Y4RuAu (C2/c) by DFT-r2SCAN → N(E$_F$) including spin-orbit coupling 0.86 per eV per atom
NiThPH (P4/nmm, tetragonal) by DFT-r2SCAN → N(E$_F$) including spin-orbit coupling 0.09 per eV per atom
Ti5Ir3 (P4/mmm) by DFT-r2SCAN → N(E$_F$) including spin-orbit coupling 0.58 per eV per atom, cohesive energy per atom with spin-orbit coupling (SOC) 6.10 eV atom⁻¹
GaCuHf$_4$ (P4/mcc, tetragonal) by DFT-r2SCAN → N(E$_F$) including spin-orbit coupling 1.04 per eV per atom